[GGA-PBEsol] CdHgSTe (space group P3m1), substitutional vanadium impurity at the cadmium site, under +0.8% of biaxial strain in the (0001) plane (on the ordered crystal's own axes), 25% V (remark: doubtful: the moment doesn't fit the electron count, so bands are partly filled on this k-mesh): net spin moment of the cell = 2.483 μB, largest spin moment on one atom = 1.796 μB
[DFT-LDA] WMoSe2Te2 (space group P3m1), Ti substituting for W, 1 in 4 (remark: doubtful): net spin moment of the cell = 0.344 μB, largest spin moment on one atom = 0.077 μB
[GGA-PBEsol] tausonite (SrTiO3), substitutional lanthanum impurity at the strontium site (La_Sr), 25% La (remark: doubtful): net spin moment of the cell = 0.250 μB, largest spin moment on one atom = 0.054 μB
[GGA-PBE] ordered HfS1.5Se0.5 (space group P3m1), neutral missing sulfur atom (v_S) (site 2 of 3), 24-atom cell (remark: doubtful: the moment doesn't fit the electron count, so bands are partly filled on this k-mesh): net spin moment of the cell = 1.129 μB, largest spin moment on one atom = 0.369 μB
[r2SCAN+D3(BJ)] Se3S (space group P3_1), substitutional iodine impurity at the sulfur site (I_S), 1 in 9: net spin moment of the cell = 1 μB, largest spin moment on one atom = 0.359 μB
[GGA-PBE] trigonal NaBiTeSe (space group P3m1), Co-for-Na substitution (5-fold site), 1 out of 8: net spin moment of the cell = 2.002 μB, largest spin moment on one atom = 1.994 μB
[GGA-PBE] BaZrO3 (space group I4/mcm), neutral missing zirconium atom (v_Zr), 30-atom cell (remark: doubtful: the moment doesn't fit the electron count, so bands are partly filled on this k-mesh): net spin moment of the cell = 1.751 μB, largest spin moment on one atom = 0.331 μB
[GGA-PBEsol] ordered Sn0.5Ge0.5O2 (space group I4_1/a), substitutional indium impurity at the germanium site (In_Ge), 25% In: net spin moment of the cell = 1 μB, largest spin moment on one atom = 0.087 μB
[HSE] Bi3TeSe2 (space group P3m1), neutral Bi vacancy (site 6 of 6), 36-atom cell (remark: doubtful): net spin moment of the cell = 0.481 μB, largest spin moment on one atom = 0.060 μB
[WC] FePb2TaO6 (space group Fm-3m), substitutional zirconium impurity at the iron site (Zr_Fe), 1 in 4: net spin moment of the cell = 14 μB, largest spin moment on one atom = 3.883 μB
[GGA-PBE] ordered Mg0.75Cd0.25F2 (space group P2/m), neutral missing magnesium atom (v_Mg) (site 2 of 2), 24-atom cell: net spin moment of the cell = 1.996 μB, largest spin moment on one atom = 0.371 μB
[GGA-PBEsol] beta-Si3N4 (space group P63/m), C substituting for N (site 1 of 2), 1 in 16: net spin moment of the cell = 1 μB, largest spin moment on one atom = 0.373 μB